Formula & Symmetry & Functional & Result \\
\hline
PaBr3 & P-1 & r2SCAN+rVV10 & electron band mass 3.20 m_e \\
sodium thallium iridium fluoride (NaTl2IrF6) & Fm-3m & DFT (r2SCAN) & VB1–VB2 splitting 0.00 eV \\
potassium platinum selenide (KPt2Se3) & R-3m & r2SCAN+rVV10 & VB1–VB2 splitting 0.21 eV \\
lanthanum palladium oxide (La3PdO6) & R-3 & DFT (r2SCAN) & bulk modulus B 134 GPa \\
rhodium iridium germanide (RhIrGe2) & Pmn21 & DFT (r2SCAN) & shear modulus G 66.3 GPa; E 177 GPa; Poisson's ratio (μ) 0.33; mass per unit volume 11.9 g/cm³; hydrostatic bulk modulus 165 GPa; universal anisotropy index A^U 2.0 \\
BaLaPd2 & P21/m & DFT (r2SCAN) & Ba 5d partial density of states at the Fermi level per eV per Ba atom 0.72; La 5d partial density of states at the Fermi level per eV per La atom 0.93; La 4f partial density of states at the Fermi level per eV per La atom 0.068; Pd 4d partial density of states at the Fermi level per eV per Pd atom 0.086 \\
Ca2Ir2Sn & Immm & DFT (r2SCAN) & elastic constant C44 21.5 GPa; elastic constant C55 44.9 GPa; elastic constant C66 47.5 GPa \\
Na2Sr2US6 & C2/m & r2SCAN+rVV10 & electric field gradient Vzz at Na -0.48 ×10²¹ V/m²; electric field gradient asymmetry η at the sodium nucleus 0.46; absolute value of the nuclear quadrupole coupling constant of sodium 1.21 MHz; highest Na NQR frequency 0.628 MHz; electric field gradient Vzz at Sr 3.50 ×10²¹ V/m²; electric field gradient asymmetry η at the strontium nucleus 0.02 \\
YbBi2O4Cl & P4/mmm & DFT (r2SCAN) & linear pressure coefficient of Eg 7.6 meV/GPa; calculated dE_g/d ln V -0.54 eV; calculated rate of change of the minimum vertical gap with the natural logarithm of volume -0.58 eV; fractional change in magnetic moment per fractional change in volume -0.05; hydrostatic bulk modulus 70.8 GPa \\
Ca5AgSn4 intermetallic & P4/mmm & DFT (r2SCAN) & electric field gradient Vzz at Ag 6.13 ×10²¹ V/m²; electric field gradient asymmetry η at the silver nucleus 0.00 \\
thulium telluride (Tm2Te5) & Cmcm & r2SCAN+rVV10 & absorptive part of the interband relative permittivity at 0.5 eV 22; absorptive part of the interband relative permittivity at 0.75 eV 17; absorptive part of the interband relative permittivity at 1 eV 7.1; absorptive part of the interband relative permittivity at 1.25 eV 5.1; absorptive part of the interband relative permittivity at 1.5 eV 4.1; absorptive part of the interband relative permittivity at 2 eV 2.8 \\
Chevrel-phase Mo6NdS8 & - & DFT (r2SCAN) & CIELAB lightness L* 72; a* coordinate in CIELAB color space -1; CIELAB b* (+ yellow, − blue) 2; CIELAB chroma C* 3 \\
NiAs-type titanium monoantimonide & P63/mmc & DFT (r2SCAN) & size of the spin moment per titanium atom with spin-orbit interaction included 0.30 Bohr magnetons \\
cesium neptunium vanadium oxide (CsNpV2O8) & C2/m & hybrid DFT (HSE06) & calculated band gap Eg 2.6 eV \\
scandium hafnium germanide (ScHfGe) & P4/nmm & DFT (r2SCAN) & avg. Im ε_inter for λ from 800 to 2500 nm 25 \\
barium lanthanum aluminum telluride (BaLaAlTe4) & P21/m & r2SCAN+rVV10 shifted to the HSE06 gap & refractive index extrapolated to infinite wavelength 2.71; ε_inf 7.34; 589 nm refractive index 3.06; Δn (long-wavelength limit) 0.050; birefringence at 589 nm 0.140; photon energy hν at the 1 per micron onset of direct absorption 2.34 eV \\